RbLaSTe (space group R3m) by GGA-PBEsol -> mean electron effective mass 0.61 electron masses
PbGeSeTe (space group R3m) by r²SCAN -> mean electron effective mass 0.21 electron masses
RbCdP (space group P6₃/mmc) by r²SCAN -> mean electron effective mass 0.08 electron masses
BaNaN (space group I4mm) by OFR2 -> mean electron effective mass 0.19 electron masses
RbBaSrO₆Cl (space group R3m) by rMS-RPBEl -> mean electron effective mass 0.74 electron masses
K₂Ca₂BiAs (space group P4mm) by LDA -> mean electron effective mass 0.21 electron masses
Na2PtBr6 (space group R-3) by HSE06+D3(BJ) -> mean electron effective mass 1.32 electron masses
Ti2N2O (space group I4/mmm) by WC (remark: doubtful) -> mean electron effective mass 0.23 electron masses
K2PdS2 (space group Cmc21) by HSE06 -> mean electron effective mass 0.73 electron masses
MgBe3O4 (space group P63mc) by BLYP -> mean electron effective mass 0.53 electron masses
Bi3ScSe3Te3 (space group R3m) by r2SCAN+rVV10 -> mean electron effective mass 0.26 electron masses
Cu₃TaS₃Te (space group R3m) by TM -> mean electron effective mass 1.21 electron masses
AuCuGa2O4 (space group P-6m2) by r2SCAN+D4 -> mean electron effective mass 0.45 electron masses
Rb2SnCl2Br4 (space group C2/m) by GGA-PBEsol -> mean electron effective mass 0.41 electron masses
ordered Sc₀.₅Al₀.₅BN₂ (space group Pm) by r²SCAN -> mean electron effective mass 1.90 electron masses
CsInBr₂ (space group C2/c) by GGA-PBEsol -> mean electron effective mass 0.58 electron masses
Ba₃GeSe₅ (space group I4/mcm) by EV93 -> mean electron effective mass 0.60 electron masses
ordered Sr₀.₅Ca₀.₅BiO₃ (space group R3) by GGA-PBEsol -> mean electron effective mass 2.00 electron masses
Y₃InS₆ (space group R3) by r2SCAN+rVV10+SOC -> mean electron effective mass 0.86 electron masses
In3NbO4 (space group Imm2) by r²SCAN (remark: doubtful) -> mean electron effective mass 0.47 electron masses
ordered Mg₀.₂₅Cd₀.₇₅At₂ (space group I4̄2m) by rVV10 -> mean electron effective mass 0.13 electron masses
Ba₃SrO₃ (space group R3m) by GGA-PBEsol (remark: doubtful: the gap is so narrow that the bands may be inverted) -> mean electron effective mass 0.28 electron masses
K₂SnH₆ (space group Fm3̄m) by GGA-PBEsol -> mean electron effective mass 0.38 electron masses
Ag3TaS3Te (space group R3m) by r²SCAN -> mean electron effective mass 1.23 electron masses